Calculated properties

PBEsol+DMFT predicts that the niobium oxide Nb2O3 (C2/c) has a largest persistent d-electron local moment in the paramagnet of 0.031 Bohr magnetons, an instantaneous d-shell moment (maximum over sites) of 1.507 Bohr magnetons and a mass enhancement m*/m of 1.101.

PBEsol+DMFT predicts that intermetallic Pd7Li (Fm-3m) (on the lattice of Pd7Ni) has a largest persistent d-electron local moment in the paramagnet of 0.108 Bohr magnetons, an instantaneous d-shell moment (maximum over sites) of 0.703 Bohr magnetons and a mass enhancement m*/m of 1.220.